Calculated properties

1. Al3 As3 In1 P1(11-20) slab in P3m1, 4.0 Å film: r2SCAN electron affinity 3.61 eV
2. Ba2SeS3 in P1: TASK hole mass (harmonic mean over directions) 1.241 m_e
3. Ba5 Se4 Te1 in Immm: r2SCAN+D3(BJ)-ATM (remark: doubtful: it includes the strain energy of another functional's geometry) energy of formation -2.34 eV per atom
4. Fe3Pt2Pd in P4/mmm: PBEsol (remark: without LO-TO splitting) top optical phonon 263 cm⁻¹
5. Ca1 Cr1 F5 in C2/c, Br_{F} (site 2 of 3), 1 in 20: LDA net spin moment of the cell 12 μB, largest spin moment on one atom 2.977 μB
6. BaMg2Si2 in I4/mmm, (100) surface, 6.9 Å film: r2SCAN+SOC density of states within about 0.2 eV of the Fermi level 0.482 states/eV per atom
7. BaSrPt2Ga2 in P-3m1, (11-20) surface, 6.5 Å film: r2SCAN work function 2.94 eV
8. SnSi4 in I-4m2: r2SCAN lattice constant a 4.001 Å, lattice constant c 28.46 Å
9. CsCl-type RhIn in Pm-3m, Sn substituting for In, 1 in 16: PBEsol+DMFT largest lasting moment of a d shell in the paramagnet 0.106 μB, largest instantaneous moment of a d shell 1.141 μB
10. B5P2As2Sb in Imm2: LDA calculated widest gap near the Fermi level 0.513 eV, calculated gap between filled and empty levels 0.513 eV
11. La1 Ni2 Si2(100) slab in P4/nmm, 8.1 Å film: r2SCAN surface energy 1.42 J/m²
12. Sc8P2As2Bi3Sb in C2/m: PET-OMat-S (machine-learned potential) volume 23.2 Å³ per atom
13. Ca1 Se2 Y1 in P4/mmm: rMS-RPBEl density of states within about 0.4 eV of the Fermi level 0.304 states/eV per atom
14. Au1 Ba1 Ge1 Mg1 Si1 in C2221: r2SCAN density 6.750 g/cm³, mean distance to the nearest neighbour 2.745 Å, lattice constant a 6.419 Å, lattice constant b 11.00 Å, lattice constant c 6.399 Å, mean distance from Si to its 5 nearest neighbours 2.622 Å
15. Ti3AgTe6 in R-3, (11-20) surface, 13.1 Å film: r2SCAN work function 5.08 eV
16. Nb1 Ru6 Ta2 Ti3 in P4mm: r2SCAN lattice constant a 4.388 Å, lattice constant c 9.384 Å
17. Hf1 La2 Pt2 Zr1 in C2/c, neutral Ne_{i}, 24-atom cell: r2SCAN largest shift of a host atom 0.227 Å
18. Ba1 Bi2 O6 in P-31m: r2SCAN+D4 mean electron mass 0.46 electron masses
19. Mn1 S2, isolated sheet: PBEsol+SOC work function 5.77 eV
20. Pd1 Pt3 S8 in C2/m: PBEsol volume 17.5 Å³ per atom
21. In3AlN3P in P3m1, (11-20) surface, 8.9 Å film: r2SCAN electron affinity 4.44 eV
22. Cu2In2Sb in C2/m: PBEsol density of states within about 0.4 eV of the Fermi level 0.401 states/eV per atom
23. LaPtCu4 in F-43m, neutral Pt vacancy, 24-atom cell: optB88-vdW density of states within about 0.4 eV of the Fermi level 0.469 states/eV per atom
24. As2 Ba1 Ge1 in I-42d: PET-MAD-S 1.6 (machine-learned potential) lowest optical phonon at the zone centre (negative if imaginary) 59.58 cm⁻¹